Calculated properties

w-AlN, nearest-neighbor B(Al)–Ca(Al) pair, charge 0, spin 1/2, about Cs symmetry, nucleus: Al with 4 N at 1.88 to 1.90 Å, 4.59 Å from the atom with the most spin, mean of 2 alike by r2SCAN on HSE06 geometries (remark: the isotropic part lacks core polarization) => isotropic component of the aluminum-27 hyperfine interaction 3.96 MHz, axial part b of the aluminum-27 hyperfine interaction (A∥ = A_iso + 2b) 1.27 MHz
corundum (Al2O3), nearest-neighbor Ge(Al)–Y(Al) pair, charge 0, spin 1/2, about C3 symmetry, nucleus: Al with 6 O at 1.83 to 2.00 Å, 3.6 Å from the atom with the most spin, mean of 3 alike by PBEsol on HSE06 geometries (remark: this charge is never the stable one; the isotropic part lacks core polarization) => isotropic component of the aluminum-27 hyperfine interaction 10.1 MHz, axial part b of the aluminum-27 hyperfine interaction (A∥ = A_iso + 2b) 0.73 MHz